amorphous HfO2/amorphous SiO2 heterostructure, added O atom (bonded to 1 O at 1.44 Å, 1 Si at 1.74 Å and 1 Hf at 2.18 Å; 0.3 Å into the amorphous HfO2 from the interface) at interstitial O (charge 0; 0.3 Å into the amorphous HfO2 from the interface) in a stack; r²SCAN ΔSCF on HSE06 geometries (remark: atoms' shifts narrowly missed their lab check; one small model of the interface; a lower structure may be missing); core-level O 1s binding-energy shift (relative to the mean line inside the amorphous HfO2 without the defect) 3.28 eV
GaP, Ca(i) migration, path: the lowest for long-range travel, charge +2; DFT-r2SCAN (remark: not checked against measurements); migration barrier 1.57 eV; migration volume (positive if pressure raises the barrier) 6.2 Å³; slope of the migration barrier with tensile biaxial strain in the (001) plane -39 meV/%; slope of the migration barrier with tensile strain under uniaxial stress along [110] (minimum over orientations) -75 meV/%; slope of the migration barrier with tensile strain under uniaxial stress along [110] (maximum over orientations) 37 meV/%
aqueous [Ge(C2O4)2(OH)(H2O)]⁻, octahedral, singlet, ligand bound by 4 carboxyl O; ligand, in any protonation state: oxalate; ωB97M-V/SMD//B3LYP-D4 with no outer waters; lowest Wiberg bond order from Ge to the ligand's carboxyl O 0.48; highest Wiberg bond order from Ge to the ligand's carboxyl O 0.51; Wiberg bond order from Ge to hydroxide 0.72; Wiberg bond order from Ge to water 0.38
the aqueous cleavage of the Sn-N bond of SnF3-NHSn(OH)3 (a cluster model of the oxidised surface of a nitride of Sn) by HCl, 3 further explicit waters, etchant at 1 mol/L, its parts already together, a path on which the metal first binds the new group; B3LYP-D4/C-PCM (remark: this method missed its lab check; rough, as its top isn't a saddle; the metal has fewer neighbors than in many solids, so may react far more easily than its film; the metal may hold too few waters; ωB97M-V's barriers on metals are below measured ones; forms with a further bridge, which can be much lower, were left out); Gibbs energy rise at 25 °C (between the two points that set ωB97M-V's barrier) 89.1 kJ/mol
amorphous HfO2 with 6.7 F per nm², Cl atom (bonded to Ti; Cl-Ti 2.20 Å) of intact adsorbed TiCl4, coverage 0.84 per nm²; r²SCAN+rVV10 (remark: one small patch, and a learned potential made the glass; the surface is metastable, as it has a lower form; a bond of the surface opens); height above the adsorbate-free surface's top heavy atom 0.8 Å
interstitial B in the subsurface region of the Mo/Si-terminated tetragonal MoSi2(110) surface, 1.9 B atoms/nm², most stable site 2.15 to 4.3 Å deep; rev-vdW-DF2 (remark: this method missed its lab check on pure metals); absorption energy (B taken from gaseous BH3 minus 3/2 H2, negative if exothermic) 0.39 eV; energy relative to B on the surface 0.73 eV
hexagonal MoP (space group P-6m2), bismuth substitutional on molybdenum; DFT-r2SCAN (remark: not checked against measurements); solution energy (against bulk Bi and bulk Mo) 6.19 eV
short-circuited Nb(111)/wurtzite AlN(0001)/Nb(111) capacitor, 8 cation planes thick, bcc Nb strained to fit the film, abrupt single-domain model; RPBE on r²SCAN+rVV10 geometries (remark: the same calculation in HSE06 missed its lab check; an electrode reconstructed); electron barrier (interface that the polarization points away from) 2.10 eV; electron barrier (interface that the polarization points toward) 2.30 eV; hole barrier (interface that the polarization points away from) 2.24 eV; hole barrier (interface that the polarization points toward) 2.04 eV